First-principles data

[mTASK] ScAgSe₂ (C2/m): electron band mass = 0.89 m_e
[DFT-PBEsol] BaSrMnO₄ (I4mm) (remark: doubtful): electron band mass = 0.39 m_e
[r²SCAN+D4] C₈H₁₂S₄ (P1̄), P = 4.5 GPa: electron band mass = 1.51 m_e
[WC] Ba₆SnO₈ (Fm3̄m): electron band mass = 0.46 m_e
[DFT-HSE06] AgBSe₂ (C2/c) (remark: doubtful): electron band mass = 0.43 m_e
[HSE06+D3] C₁₅H₃₀InN₃O₃S₃ (P1̄) (remark: doubtful: the cell isn't fully relaxed): electron band mass = 4.48 m_e
[DFT-r2SCAN] Ba2TiSnO6 (P4/mmm), +3.6% shear strain between [001] and [110]: electron band mass = 0.40 m_e
[DFT-r2SCAN] Ga₃Al₅PAs₇ (R3m) (remark: doubtful): electron band mass = 0.12 m_e
[HSEsol] C₃H₅N₉ (P1̄), under biaxial strain of +3% in the (001) plane, other dimensions fixed: electron band mass = 2.30 m_e
[DFT-HSE06] silicon dioxide (P1), under uniaxial strain of +1% in the [100] direction: electron band mass = 0.58 m_e; vs experimental value: SiO2 (amorphous): electron mass 0.5 m_e (film, tunnelling effective mass, thermally grown thin oxide, Fowler-Nordheim tunnelling)
[r²SCAN+D3(BJ)] tungsten disulphide (P6̄m2), under biaxial strain of +1.5% in the (0001) plane, other dimensions fixed: electron band mass = 0.42 m_e
[DFT-PBEsol] Cu2ZnSiS4 (Pmn21), +1.5% uniaxial strain along [010]: electron band mass = 0.21 m_e